{"compound": "zinc-blende SiGe", "space_group": "F-43m", "system": "B on Ge's site next to a vacancy of Si, an ordered alloy, charge +1, C3v symmetry, local vibrational mode: the 2nd highest of 4, mostly of atoms other than the defect's B, degenerate, in a phonon gap", "method": "r2SCAN meta-GGA", "remark": "its lab check passed, but had no case like this", "harmonic frequency ω [cm⁻¹]": 329, "vibrational wavenumber in the harmonic approximation using a cell with 64 sites and a single k point [cm⁻¹]": 330}
{"compound": "intermediate in the gas-phase protonolysis reaction Rh(CH₂CHCH₂)(CO)₂ + PH₃ → Rh(PH₂)(CO)₂ + CH₃CHCH₂", "system": "singlet, whose only reacting bonds are the old Rh-C and the new Rh-P", "method": "PW6B95-D3(BJ)//ωB97X-D3(BJ)", "remark": "not checked against measurements", "298 K enthalpy referenced to the isolated reactants [kJ/mol]": 35.5}
{"compound": "the reaction CH3N(CH3)NH* → N(CH3)2* + NH* on Hf/N-terminated HfN(100)", "method": "RPBE//rev-vdW-DF2", "remark": "not checked against measurements", "reaction energy with each species adsorbed separately [eV]": -1.46}
{"compound": "adsorbate-free wurtzite-structure ZnO(101̄0)", "system": "ordered monolayer of the thiol C12H10S (R-SH → RS* + H*, R = biphenyl-4-yl, H* on a surface anion), 3.98 molecules per nm², 2 per cell", "method": "rev-vdW-DF2", "average number of molecule–surface bonds [per molecule]": 1.5, "average S–Zn bond length (molecule–surface) [Å]": 2.34}
{"compound": "reaction Al(N(CH3)2)2(acac)* → Al(N(CH3)2)2* + acac* on Al/Cu-terminated η2-CuAl(001) (axes b < c < a)", "system": "acac: acetylacetonate", "method": "rev-vdW-DF2", "remark": "this method missed its lab check; no saddle, and the path may rise further", "activation energy along the proposed path, from the adsorbed reactant [eV]": 1.34, "apparent barrier along the proposed path, referenced to the gas-phase reactant [eV]": -1.83}
{"compound": "layer of (001)-oriented m-HfO₂ with an amorphous SiO₂ underlayer", "system": "Hf atom (bonded to 7 O at 2.04 to 2.48 Å; 4.6 Å from the defect's centre; 1.2 Å into the monoclinic HfO2 from the interface) at interstitial H (charge +1; 0.6 Å into the amorphous SiO2 from the interface) in a stack", "method": "HSE06 hybrid DFT", "remark": "one small model of the interface", "ground-state IAO charge of Hf [e]": 1.58}
{"compound": "bare amorphous InGaZnO4", "system": "N atom (in C4H12HfN2; bonded to 2 C and Hf, and to Zn of the surface) of the adsorbed product of the step Hf(NMe2)3* → Hf(NMe2)2* + NMe2* (earlier: Hf(NMe2)4 dissociates at its bond to NMe2), coverage 0.86 per nm²", "method": "PBEsol ΔSCF on r2SCAN+rVV10 geometries", "remark": "its lab check passed, but had no case like this; one small patch, and a learned potential made the glass; the product may have lower forms", "BE(N 1s) relative to E_vac of the surface prior to adsorption (single-line experimental calibration) [eV]": 404.18}
{"compound": "Si₅₂N₅₆H₁₆ supercell representing Si-rich amorphous SiN:H with 13 at% H", "system": "one He atom, at one cell's bottleneck, in a ring of 9 Si and 5 N atoms, centred 1.33 Å from the nearest atom of the undisturbed glass, closest contact He to H 1.87 Å", "method": "PBE0-D3(BJ) on r2SCAN+rVV10 geometries", "remark": "not checked against measurements; the glass is a bond-switching model", "Ea for permeation (highest transition state on the easiest route through the glass vs. the free gas) [eV]": 0.90, "migration energy Em (deepest site to the peak of the lowest-barrier path across the glass) [eV]": 0.93}